Simulation summary

## Cd2HgMgS4 (cadmium mercury magnesium sulfide) [No. 25]
HISS results
computed smallest direct gap: 2.448 eV

## Cu4ZrS4 (copper zirconium sulfide) [No. 121], ε_biax = -1.6% in the (110) plane
MS-B86bl results
computed smallest direct gap: 1.861 eV